DFT results

bare amorphous Al2O3 substrate
functional: PBEsol ΔSCF on r²SCAN+rVV10 geometries
remark: one small patch, and a learned potential made the glass
O 1s core ionization energy at an interior site around 4 Å deep (from the vacuum level, calibrated to one experimental peak): 536.89 eV

OH-terminated m-HfO2(-111) (terminal OH: 2.3 nm⁻², bridging OH: 2.3 nm⁻²), O atom (bonded to C and Si) of intact adsorbed (3-aminopropyl)triethoxysilane, surface coverage 0.76 nm⁻²
functional: PBEsol ΔSCF on r²SCAN+rVV10 geometries
remark: its lab check passed, but had no case like this; partly dissociated, with a bond stretched by over 18%; a bond of the surface opens
EB(O 1s) (adsorbate-free surface E_vac = 0, calibrated to one experimental line): 536.61 eV
O 1s binding energy shift relative to the substrate peak: 1.26 eV

gaseous ethanol (EtOH), O atom (bonded to H and C), isolated gas-phase molecule
functional: HSE06 ΔSCF on r²SCAN+rVV10 geometries
O 1s photoelectron peak position on a vacuum-referenced binding-energy scale calibrated with one experimental line: 538.76 eV
XPS chemical shift of O 1s vs. O bonded to 2 H in H2O(g): -1.14 eV

a-HfO2 between two TiN(001) contacts, O atom (bonded to 4 Hf at 2.04 to 2.83 Å; 2.6 Å from the defect's centre; 4.5 Å into the amorphous HfO2 from the electrode's outer plane) at an O vacancy (4.3 Å into the amorphous HfO2 from the electrode's outer plane) in a stack
functional: PBEsol ΔSCF on r²SCAN geometries
remark: atoms' shifts narrowly missed their lab check; one small model of the interface; the stack has a lower, rebuilt form; the oxide's binding energies are probably too high
EB(O 1s) relative to EF, calibrated to one measured peak: 531.23 eV

α-cristobalite SiO2(101) with 4.9 single silanols per nm², O atom (in Cl3GaHHfO2; bonded to Ga and Hf) of the adsorbed product of the step Ga-O-H* + HfCl4 → Ga-O-HfCl3* + HCl (earlier: GaMe3 binds at O-H and loses Me as CH4, then H2O replaces the grafted group's Me with OH, releasing CH4 (twice)), coverage 0.61 per nm²
functional: r²SCAN ΔSCF on r²SCAN+rVV10 geometries
remark: its lab check passed, but had no case like this; the product may have lower forms
EB(O 1s) (adsorbate-free surface E_vac = 0, calibrated to one experimental line): 536.52 eV
O 1s binding energy shift relative to the substrate peak: -1.45 eV
initial-state component of the O 1s binding energy shift with respect to the substrate line: -0.45 eV
O 1s final-state shift vs. the substrate line: -1.00 eV

clean NiAl(110) surface, O atom (bonded to Mo, and to Al of the surface; one of 2 alike) of intact adsorbed MoO2Cl2, surface coverage 1.08 nm⁻²
functional: RPBE ΔSCF on r²SCAN+rVV10 geometries
remark: its lab check passed, but had no case like this
EB(O 1s) (EF = 0, calibrated to one experimental line): 529.97 eV

Ru(0001)-(2×2) with 0.25 ML of O in hcp sites, surface O atom (bonded to 3 Ru, and to Al of the adsorbate; 0.2 Å above the adsorbate-free surface's top heavy atom) beside reacted AlMe3 (split into C2H6Al (on O and Ru) and CH3 (on Ru)), surface coverage 0.99 nm⁻²
functional: RPBE ΔSCF on r²SCAN+rVV10 geometries
remark: its lab check passed, but had no case like this; other products may be lower
EB(O 1s) (EF = 0, calibrated to one experimental line): 530.67 eV

pristine (101) facet of anatase TiO2, surface O atom (bonded to 3 Ti; 2.4 Å below the surface's top heavy atom; one of 6 alike)
functional: r²SCAN ΔSCF on r²SCAN+rVV10 geometries
O 1s photoelectron peak position on a vacuum-referenced binding-energy scale calibrated with one experimental line: 536.18 eV
O 1s binding energy shift relative to the substrate peak: 0.60 eV
initial-state component of the O 1s binding energy shift with respect to the substrate line: 0.36 eV
O 1s final-state shift vs. the substrate line: 0.24 eV

4H-SiC(0001), with one OH on each top Si atom, surface O atom (bonded to Si; accepting 2 H bonds from O; level with the adsorbate-free surface's top heavy atom) beside reacted 1,3-dimethylimidazol-2-ylidene (turned into C5H9N2 (with H from the slab, with no bond to the surface)), coverage 1.02 per nm²
functional: r²SCAN ΔSCF on r²SCAN+rVV10 geometries
remark: an idealized termination; other products may be lower
EB(O 1s) (adsorbate-free surface E_vac = 0, calibrated to one experimental line): 534.01 eV

bare amorphous InGaZnO4, surface O atom (bonded to Ga, Zn and In, and to Ga of the adsorbate; 1.7 Å below the adsorbate-free surface's top heavy atom) beside intact adsorbed GaCl3, coverage 0.86 per nm²
functional: HSE06 ΔSCF on r²SCAN+rVV10 geometries
remark: its lab check passed, but had no case like this; one small patch, and a learned potential made the glass; partly dissociated, with a bond stretched by over 18%
EB(O 1s) (adsorbate-free surface E_vac = 0, calibrated to one experimental line): 536.74 eV
O 1s binding energy shift relative to the substrate peak: 0.69 eV

bare RuAl(110), O atom (in OS; bonded to S, and to Al and Ru of the surface) of reacted SOCl2 (split into OS (on Al and Ru) and 2 × Cl (on Al and Ru)), coverage 1.00 per nm²
functional: RPBE ΔSCF on r²SCAN+rVV10 geometries
remark: its lab check passed, but had no case like this; other products may be lower
EB(O 1s) (EF = 0, calibrated to one experimental line): 530.21 eV

gaseous formaldehyde (HCHO), O atom (bonded to C), isolated gas-phase molecule
functional: HSE06 ΔSCF on r²SCAN+rVV10 geometries
O 1s photoelectron peak position on a vacuum-referenced binding-energy scale calibrated with one experimental line: 539.43 eV
XPS chemical shift of O 1s vs. O bonded to 2 H in H2O(g): -0.47 eV